{"compound": "monoclinic In2Ge2ScGaTe6", "space_group": "C2", "method": "DFT (r2SCAN)", "remark": "doubtful: the cell and its end members may not have kept one structure", "energy of mixing from InGeGaTe3 and InGeScTe3 in the Imm2 structure [meV/atom]": -10.33}